DFT results

## tetragonal AlAgSiSe4 in I-4, vacant selenium site
DD-RSH-CAM results
charge-state transition level (2+/0) referenced to the VBM: 0.89 eV
charge-state transition level (2+/0) under the CBM: 2.56 eV
charge-state transition level (0/−) referenced to the VBM: 2.11 eV
charge-state transition level (0/−) under the CBM: 1.34 eV
charge-state transition level (−/2−) referenced to the VBM: 2.78 eV
charge-state transition level (−/2−) under the CBM: 0.67 eV

## orthorhombic SnSrO3 in Imma, samarium substitutional on strontium
HSE06 results
remark: further charges may be stable; The perfect crystal gains by a distortion that a defect or a carrier set off in another calculation, so it is probably unstable at 0 K, and these numbers are for the undistorted form; 4f levels left out
charge-state transition level (+/0) referenced to the VBM: 3.45 eV
charge-state transition level (+/0) under the CBM: 0.02 eV

## tetragonal ordered Mg0.5Cd0.25Zn0.25Se in I-42m, vacant selenium site
HSE06 results
charge-state transition level (2+/0) referenced to the VBM: 1.53 eV
charge-state transition level (2+/0) under the CBM: 1.19 eV

## MoO3-II in P21/m, Cl on O's site, site 2e at 0.23 0.25 0.45
HSE06 results
remark: further charges may be stable
charge-state transition level (+/0) referenced to the VBM: 2.37 eV
charge-state transition level (+/0) under the CBM: 1.18 eV

## rhombohedral ThNF in R-3m, carbon substitutional on nitrogen
DD-RSH-CAM results
charge-state transition level (+/0) referenced to the VBM: 0.78 eV
charge-state transition level (+/0) under the CBM: 3.15 eV
charge-state transition level (0/−) referenced to the VBM: 1.19 eV
charge-state transition level (0/−) under the CBM: 2.75 eV

## rhombohedral Rb2CdSe2O6 in R-3m, vacant oxygen site
HSE06 results
remark: further charges may be stable
charge-state transition level (2+/+) referenced to the VBM: 1.05 eV
charge-state transition level (2+/+) under the CBM: 4.40 eV
charge-state transition level (+/0) referenced to the VBM: 2.29 eV
charge-state transition level (+/0) under the CBM: 3.16 eV
charge-state transition level (0/2−) referenced to the VBM: 4.77 eV
charge-state transition level (0/2−) under the CBM: 0.68 eV

## orthorhombic ordered Hg0.5Zn0.5Se in Pna21, interstitial hydrogen atom
DD-RSH-CAM results
charge-state transition level (+/0) referenced to the VBM: 1.46 eV
charge-state transition level (+/0) under the CBM: 0.00 eV

## cubic Ti3Zn2O8 in P4332, vacant oxygen site, Wyckoff 24e, x = 0.11, y = 0.14, z = 0.39
HSE06 results
remark: further charges may be stable
charge-state transition level (2+/0) referenced to the VBM: 3.59 eV
charge-state transition level (2+/0) under the CBM: 0.83 eV

## cubic BeCd3Te4 in P-43m, tellurium antisite on the cadmium site
DD-RSH-CAM results
remark: further charges may be stable
charge-state transition level (2+/+) referenced to the VBM: 0.36 eV
charge-state transition level (2+/+) under the CBM: 2.09 eV
charge-state transition level (+/0) referenced to the VBM: 0.63 eV
charge-state transition level (+/0) under the CBM: 1.82 eV
charge-state transition level (0/2−) referenced to the VBM: 1.61 eV
charge-state transition level (0/2−) under the CBM: 0.84 eV

## monoclinic Al2GaAs3 in Cc, arsenic self-interstitial
HSE06 results
remark: further charges may be stable
charge-state transition level (3+/+) referenced to the VBM: 0.09 eV
charge-state transition level (3+/+) under the CBM: 1.99 eV
charge-state transition level (+/0) referenced to the VBM: 0.83 eV
charge-state transition level (+/0) under the CBM: 1.25 eV
charge-state transition level (0/−) referenced to the VBM: 1.04 eV
charge-state transition level (0/−) under the CBM: 1.04 eV

## orthorhombic Ca3B2N4 in Pnnm, beryllium substitutional on boron, Wyckoff position 8h (0.24, 0.0, 0.26)
r²SCAN with HSE06 band edges results
remark: further charges may be stable
charge-state transition level (0/−) referenced to the VBM: 1.00 eV
charge-state transition level (0/−) under the CBM: 2.57 eV

## cubic ordered Cd0.75Zn0.25Te in P-43m, tellurium antisite on the zinc site
r²SCAN+rVV10 with HSE06 band edges results
charge-state transition level (−/2−) referenced to the VBM: 1.47 eV
charge-state transition level (−/2−) under the CBM: 0.24 eV

## orthorhombic AlAuSe2 in Ibam, selenium antisite on the aluminum site
HSE06 results
remark: further charges may be stable
charge-state transition level (−/3−) referenced to the VBM: 1.44 eV
charge-state transition level (−/3−) under the CBM: 0.59 eV

## tetragonal SnBeP2 in I-42d, phosphorus antisite on the tin site
r²SCAN with HSE06 band edges results
charge-state transition level (+/0) referenced to the VBM: 1.31 eV
charge-state transition level (+/0) under the CBM: 0.33 eV

## tetragonal CuCaN in P42/mmc, vacant nitrogen site
r²SCAN with HSE06 band edges results
charge-state transition level (+/0) referenced to the VBM: 1.20 eV
charge-state transition level (+/0) under the CBM: 0.18 eV

## triclinic Hg2P2O7·2H2O in P-1, vacant oxygen site, 2i site at (0.12, 0.17, 0.56)
DD-RSH-CAM results
remark: further charges may be stable
charge-state transition level (2+/0) referenced to the VBM: 4.18 eV
charge-state transition level (2+/0) under the CBM: 1.70 eV

## tetragonal ordered Cd0.5Zn0.5SiP2 in I-4, lithium substitutional on zinc
r²SCAN with HSE06 band edges results
charge-state transition level (0/−) referenced to the VBM: 0.04 eV
charge-state transition level (0/−) under the CBM: 2.09 eV

## trigonal Mg2SrAs2 in P-3m1, vacant arsenic site
DD-RSH-CAM results
remark: further charges may be stable
charge-state transition level (3+/2+) referenced to the VBM: 0.01 eV
charge-state transition level (3+/2+) under the CBM: 2.14 eV
charge-state transition level (2+/+) referenced to the VBM: 0.48 eV
charge-state transition level (2+/+) under the CBM: 1.67 eV
charge-state transition level (+/0) referenced to the VBM: 2.11 eV
charge-state transition level (+/0) under the CBM: 0.03 eV

## α-cristobalite GeO2 in P41212, interstitial Ge
HSE06 results
remark: further charges may be stable
charge-state transition level (4+/2+) referenced to the VBM: 0.61 eV
charge-state transition level (4+/2+) under the CBM: 4.84 eV
charge-state transition level (2+/0) referenced to the VBM: 4.04 eV
charge-state transition level (2+/0) under the CBM: 1.41 eV

## tetragonal La4Si2O7S3 in I41/amd, vacant sulfur site, Wyckoff position 4a (0, 0.75, 0.12)
HSE06 results
remark: further charges may be stable
charge-state transition level (2+/+) referenced to the VBM: 2.65 eV
charge-state transition level (2+/+) under the CBM: 1.09 eV
charge-state transition level (+/0) referenced to the VBM: 3.42 eV
charge-state transition level (+/0) under the CBM: 0.32 eV

## tetragonal BeMgS2 in I-42d, iron substitutional on magnesium
HSE06 results
charge-state transition level (+/0) referenced to the VBM: 0.87 eV
charge-state transition level (+/0) under the CBM: 3.31 eV
charge-state transition level (0/−) referenced to the VBM: 3.74 eV
charge-state transition level (0/−) under the CBM: 0.44 eV

## Rb2Mg5As4 in Cmcm, Mg vacancy, site 4c at 0 0.01 0.25
r²SCAN+rVV10 with HSE06 band edges results
charge-state transition level (−/2−) referenced to the VBM: 1.15 eV
charge-state transition level (−/2−) under the CBM: 0.96 eV

## monoclinic BiSr4I5 in C2/m, strontium self-interstitial
DD-RSH-CAM results
remark: further charges may be stable
charge-state transition level (2+/+) referenced to the VBM: 1.83 eV
charge-state transition level (2+/+) under the CBM: 0.88 eV

## Cu2HfTe2Se in C2/m, F on Te's site, site 4i at 0.42 0 0.63
HSE06 results
charge-state transition level (+/0) referenced to the VBM: 0.82 eV
charge-state transition level (+/0) under the CBM: 0.07 eV

## ZnTe, vacancy–phosphorus defect pair (Va_Te–P_Te)
HSE06 results
remark: the host may rearrange around P_Te–v_Te(-1); P_Te–v_Te can rearrange into a lower defect
charge-state transition level (+/−) referenced to the VBM: 1.30 eV
charge-state transition level (+/−) under the CBM: 0.93 eV

## monoclinic GaBiTe in Cm, interstitial hydrogen atom
HSE06 results
charge-state transition level (+/−) referenced to the VBM: 0.88 eV
charge-state transition level (+/−) under the CBM: 0.61 eV

## tetragonal AlPd2Ti2Sb in I-42d, vacant antimony site
r²SCAN with HSE06 band edges results
charge-state transition level (+/0) referenced to the VBM: 0.54 eV
charge-state transition level (+/0) under the CBM: 0.33 eV
charge-state transition level (0/−) referenced to the VBM: 0.66 eV
charge-state transition level (0/−) under the CBM: 0.21 eV
charge-state transition level (−/2−) referenced to the VBM: 0.80 eV
charge-state transition level (−/2−) under the CBM: 0.07 eV

## CaHfS3 in Pnma, interstitial Hf
HSE06 results
remark: further charges may be stable
charge-state transition level (4+/3+) referenced to the VBM: 1.64 eV
charge-state transition level (4+/3+) under the CBM: 0.70 eV
charge-state transition level (3+/2+) referenced to the VBM: 1.86 eV
charge-state transition level (3+/2+) under the CBM: 0.48 eV
charge-state transition level (2+/+) referenced to the VBM: 2.15 eV
charge-state transition level (2+/+) under the CBM: 0.19 eV

## InAs, interstitial zinc atom
r²SCAN+rVV10 with HSE06 band edges results
charge-state transition level (2+/+) referenced to the VBM: 0.41 eV
charge-state transition level (2+/+) under the CBM: 0.01 eV
charge-state transition level (+/0) referenced to the VBM: 0.42 eV
charge-state transition level (+/0) under the CBM: 0.00 eV

## orthorhombic AlInZnO4 in Cmcm, vacant oxygen site, 8g site at (0.24, 0.51, 0.25)
DD-RSH-CAM results
remark: further charges may be stable
charge-state transition level (2+/0) referenced to the VBM: 3.56 eV
charge-state transition level (2+/0) under the CBM: 1.33 eV

## orthorhombic TaZn2N3 in Cmc21, titanium substitutional on tantalum
r²SCAN with HSE06 band edges results
charge-state transition level (3+/−) referenced to the VBM: 0.47 eV
charge-state transition level (3+/−) under the CBM: 3.02 eV

## CuScS2 in P3m1, P on S's site, site 1c at 2/3 1/3 0.14
r²SCAN with HSE06 band edges results
charge-state transition level (0/−) referenced to the VBM: 0.08 eV
charge-state transition level (0/−) under the CBM: 1.81 eV